According to rev-vdW-DF2, CH₃O on Cp-precovered Mo(110) (2.3 Cp/nm²) (supercell area of 1.75 nm²) has a q_Bader(ads) of -0.65 e, a change in work function due to adsorption of -0.05 eV and a highest harmonic wavenumber of the adsorbate of 2990 cm⁻¹.
At the rev-vdW-DF2 level, Ru(Me-amd)(CO) adsorbed on Ru(0001) (Me-amd: N,N'-dimethylacetamidinate) shows a q_Bader(ads) of -0.53 e, a work function change upon adsorption at one adsorbate per 1.02 nm² of -1.28 eV and a highest harmonic wavenumber of the adsorbate of 3097 cm⁻¹.
At the r²SCAN+rVV10 level, Ti(OiPr)4 adsorbed on bare α-Al2O3(0001) (coverage 0.73 per nm², intact) shows a total Bader charge summed over the adsorbate atoms, net of nuclear charge of -0.29 e and a ΔE_vac on adsorption of -0.88 eV.
At the rev-vdW-DF2 level, Ir(111) with adsorbed Ir(C₂H₄)₂ shows a q_Bader(ads) of 0.08 e, a work function change upon adsorption at one adsorbate per 1.03 nm² of -1.05 eV and a highest harmonic wavenumber of the adsorbate of 3099 cm⁻¹.